Simulation summary

formula & case & theory & remark & result \\
\hline
hexagonal La2O3 & Sn_La, charge 0, spin 1/2, about C3v symmetry, nucleus: O with 5 La at 2.42 to 2.83 Å, 3.21 Å from the atom with the most spin, mean of 3 alike & DD-PBE0 on HSE06 geometries & this charge is never the stable one & a_iso(¹⁷O) -12.5 MHz; ¹⁷O dipolar hyperfine coupling T (A∥ = a_iso + 2T) -4.10 MHz; ¹⁷O quadrupole coupling constant 1.04 MHz; net unpaired spin inside the atomic Voronoi polyhedron 0.035 electrons \\
Sr adatom on a free-standing 1H-MoS2 monolayer with two neighbouring V_S2 column vacancies, top and bottom S missing in each & - & r²SCAN+rVV10 & not checked against measurements; assumes that the spin changes freely; a lower state that displaces an atom of the sheet isn't counted & energy barrier for passing through the monolayer from its lowest-energy site 4.73 eV \\